First-principles data

formula; symmetry; case; theory; remark; result
amorphous form of In₂O₃; -; "H atom (neighbours In at 1.90 Å (which has 5 O), In at 2.07 Å (5 O), In at 2.35 Å (5 O); nearest O at 2.79 and 2.80 Å) at an O vacancy holding two H (charge 0; as two H on metals; the missing O was bonded to 4 In; nearest metals In at 2.0 Å, In at 2.2 Å, In at 2.3 Å, In at 2.6 Å and In at 3.7 Å)"; r2SCAN; "such values missed their lab check, which had only other elements; a learned potential made the glass"; "C_Q (e²qQ/h) of ²H 0.051 MHz; asymmetry ηQ of the quadrupole coupling tensor 0.25"
a-InGaZnO₄ model prepared by cooling at 3 K/ps; -; "O atom (bonded to 2 In and 1 Ga; 3.25 Å from the defect) at an O vacancy holding one H (charge -1; as H on metal; the missing O was bonded to 1 In and 2 Ga; nearest metals Ga at 1.6 Å, In at 1.6 Å, Ga at 2.2 Å, In at 3.1 Å and Ga at 3.6 Å)"; HSE06 on r2SCAN geometries; "such values missed their lab check; a learned potential made the glass; metals trap two of the electrons, and in HSE06 such forms are almost never as stable as charge +1"; ¹⁷O QCC (C_Q) 5.13 MHz
molybdenum phosphide (MoP); P-6m2, no. 187; substrate-free layer, 1.78 nm thick, parallel to the (11-20) plane, 11 monolayers; RPBE on rescaled r2SCAN geometries; not checked against measurements; "excess energy with respect to bulk at 0 K 0.227 eV/atom; excess energy per unit nominal surface area at 0 K 2.21 J/m^2"
an isolated pair of neutral P and Mn atoms; -; lowest electronic state found, relative to the separate atoms; scalar-relativistic LDA; not checked against measurements; "V(r = 1.1 Å) 34.52 eV; V(r = 1.2 Å) 21.16 eV; V(r = 1.3 Å) 12.19 eV; V(r = 1.4 Å) 6.068 eV; V(r = 1.5 Å) 2.130 eV; V(r = 1.6 Å) -0.329 eV"